Computed values

| Formula | System | Theory | Ground-state partial charge on Pd from Bader analysis [e] | Pd Bader charge (core-hole state, incl. hole charge) [e] | Initial-state Pd 3d5/2 CLS range over like atoms (max − min) [eV] |
|---|---|---|---|---|---|
| clean Pd(111) surface | surface Pd atom (bonded to 9 Pd, and to S of the adsorbate; 0.1 Å above the adsorbate-free surface's top heavy atom; one of 2 alike) beside intact adsorbed EtSH, coverage 0.95 per nm² | r2SCAN on r2SCAN+rVV10 geometries | 0.02 | 0.21 | 0.21 |